Calculated properties

Task: estimate the DFT-HSE06 result for α-molybdenum monoboride (remark: not checked against measurements).
Answer: ρλ along the a axis at constant λ 9.32 ×10⁻¹⁶ Ω m², resistivity–mean free path product for transport along c, constant-λ approximation 14.2 ×10⁻¹⁶ Ω m² and orientation-averaged ρ₀λ figure of merit in the constant-mean-free-path approximation 10.5 ×10⁻¹⁶ Ω m²

Task: estimate the DFT-HSE06 result for Mg3Pt (P63cm) (r2SCAN structure).
Answer: ρλ along the a axis at constant λ 14.1 ×10⁻¹⁶ Ω m², resistivity–mean free path product for transport along c, constant-λ approximation 13.1 ×10⁻¹⁶ Ω m² and resistivity-mean free path product ρλ in the constant-λ approximation (from the orientationally averaged conductivity) 13.8 ×10⁻¹⁶ Ω m²

Task: estimate the DFT-PBEsol result for La3Cd2As6 (C2/m) (r2SCAN structure, axes b < c < a).
Answer: resistivity-mean free path product ρλ in the constant-λ approximation (from the orientationally averaged conductivity) 34.8 ×10⁻¹⁶ Ω m²